DFT results

Compound, Symmetry, Theory, Formation energy [eV/atom]
AlGaBeSbAsTe, P3m1, r2SCAN+rVV10, -0.36